Computed values

We ran DFT (r2SCAN) on YZr2Rh3 [P4/mmm] and found that its ε2 at 3 eV excluding the intraband (Drude) term is 12 and its ε2 at 5 eV excluding the intraband (Drude) term is 12.

We ran DFT (r2SCAN) on CaAu2Si2 [I4/mmm] and found that its ε2 at 3 eV excluding the intraband (Drude) term is 17 and its ε2 at 5 eV excluding the intraband (Drude) term is 5.5.

When La6MgAl5 [Cmmm] is calculated with DFT (r2SCAN), the ε2 at 3 eV excluding the intraband (Drude) term is 11 and the ε2 at 5 eV excluding the intraband (Drude) term is 3.8.

We ran DFT (r2SCAN) on SrZnAl3 [I4mm] and found that its ε2 at 3 eV excluding the intraband (Drude) term is 21 and its ε2 at 5 eV excluding the intraband (Drude) term is 4.5.

When ScPd8Sb2 [C2/m] is calculated with DFT (r2SCAN), the ε2 at 3 eV excluding the intraband (Drude) term is 14 and the ε2 at 5 eV excluding the intraband (Drude) term is 7.2.

When Zr2Ni2Pd [P4/mbm] is calculated with DFT (r2SCAN), the ε2 at 0.5 eV excluding the intraband (Drude) term is 79, the ε2 at 0.75 eV excluding the intraband (Drude) term is 60, the ε2 at 1 eV excluding the intraband (Drude) term is 36, the ε2 at 1.25 eV excluding the intraband (Drude) term is 28, the ε2 at 1.5 eV excluding the intraband (Drude) term is 28 and the ε2 at 2 eV excluding the intraband (Drude) term is 20.

We ran DFT (r2SCAN) on Ca2Pt4GeAs3 [P-4m2] and found that its ε2 at 0.5 eV excluding the intraband (Drude) term is 54, its ε2 at 0.75 eV excluding the intraband (Drude) term is 32, its ε2 at 1 eV excluding the intraband (Drude) term is 27, its ε2 at 1.25 eV excluding the intraband (Drude) term is 23, its ε2 at 1.5 eV excluding the intraband (Drude) term is 19 and its ε2 at 2 eV excluding the intraband (Drude) term is 11.

We ran DFT (r2SCAN) on Ba3Au4Zn2In2 [P-3m1] and found that its ε2 at 3 eV excluding the intraband (Drude) term is 7.5 and its ε2 at 5 eV excluding the intraband (Drude) term is 5.5.

We ran DFT (r2SCAN) on Sc3Mg2Pd [Cmmm] and found that its ε2 at 3 eV excluding the intraband (Drude) term is 6.8 and its ε2 at 5 eV excluding the intraband (Drude) term is 7.9.

We ran DFT (r2SCAN) on Y2CoZn [P4/mmm] and found that its ε2 at 0.5 eV excluding the intraband (Drude) term is 43, its ε2 at 0.75 eV excluding the intraband (Drude) term is 44, its ε2 at 1 eV excluding the intraband (Drude) term is 24, its ε2 at 1.25 eV excluding the intraband (Drude) term is 19, its ε2 at 1.5 eV excluding the intraband (Drude) term is 13 and its ε2 at 2 eV excluding the intraband (Drude) term is 13.

When Cs2Hg2SnCl4 [I4/mmm] is calculated with r²SCAN+rVV10, the ε2 at 3 eV excluding the intraband (Drude) term is 1.5 and the ε2 at 5 eV excluding the intraband (Drude) term is 3.2.

We ran DFT (r2SCAN) on Nb5Rh6Pd [Immm] and found that its ε2 at 3 eV excluding the intraband (Drude) term is 24 and its ε2 at 5 eV excluding the intraband (Drude) term is 11.

When BaHgSn [P63/mmc] is calculated with DFT (r2SCAN), the ε2 at 3 eV excluding the intraband (Drude) term is 12 and the ε2 at 5 eV excluding the intraband (Drude) term is 6.4.

When TiWRh6 [P4/mmm] is calculated with DFT (r2SCAN), the ε2 at 0.5 eV excluding the intraband (Drude) term is 23, the ε2 at 0.75 eV excluding the intraband (Drude) term is 28, the ε2 at 1 eV excluding the intraband (Drude) term is 49, the ε2 at 1.25 eV excluding the intraband (Drude) term is 45, the ε2 at 1.5 eV excluding the intraband (Drude) term is 56 and the ε2 at 2 eV excluding the intraband (Drude) term is 51.

When ScZr2Rh [Immm] is calculated with DFT (r2SCAN), the ε2 at 3 eV excluding the intraband (Drude) term is 13 and the ε2 at 5 eV excluding the intraband (Drude) term is 11.

When BiSn4Se5 [I4] is calculated with r²SCAN+rVV10, the ε2 at 0.5 eV excluding the intraband (Drude) term is 22, the ε2 at 0.75 eV excluding the intraband (Drude) term is 18, the ε2 at 1 eV excluding the intraband (Drude) term is 18, the ε2 at 1.25 eV excluding the intraband (Drude) term is 24, the ε2 at 1.5 eV excluding the intraband (Drude) term is 29 and the ε2 at 2 eV excluding the intraband (Drude) term is 38.